First-principles data

Si diffusion in bulk fcc Rh / r²SCAN (remark: this method missed its lab check) / migration barrier of the pair of substitutional Si and a vacancy on Rh sites: 1.15 eV